## TiRe(111)/YOF(0001) stack
r²SCAN+rVV10 results
remark: this method failed a lab check: work of separation
work of separation: 0.716 J/m2

## P3121 GeO2(10-11) on Pnma GeSe(100)
r²SCAN+rVV10 with HSE06 band edges results
VBO (film − the substrate): -3.39 eV
CBO (film − the substrate): 0.711 eV

## hexagonal Co(0001)/MgBr₂(0001) stack
r²SCAN+rVV10 results
remark: this method failed a lab check: work of separation
work of separation: 0.308 J/m2

## NiF₂(110)/CdZnTe₂(100) [zincblende (110)] stack, lattice match 4
r²SCAN+rVV10 results
work of separation: 0.842 J/m2
closest atomic contact across the interface: 2.30 Å
interface dipole Δ: 1.23 eV

## Rh(001) on Zr-ended CaZrO3(010) (orthorhombic perovskite structure)
r²SCAN+rVV10 results
remark: this method failed a lab check: a work of adhesion's change between two substrates
work of separation: 1.77 J/m2
adhesion work (no more than twice the surface energy of the metal): 1.77 J/m2
Young's contact angle: 115 degrees

## Rh(111) in contact with ZnTiO₃(0001) (ilmenite structure)
r²SCAN+rVV10 with HSE06 band edges results
φ_Bn: 2.16 eV

## ScSe(100)/InSb(110) stack
r²SCAN+rVV10 results
closest atomic contact across the interface: 2.85 Å
interface dipole Δ: -1.56 eV

## Mo₂B(101)/Bi₂O₂Te(112) stack
r²SCAN+rVV10 results
remark: this method failed a lab check: work of separation
work of separation: 2.51 J/m2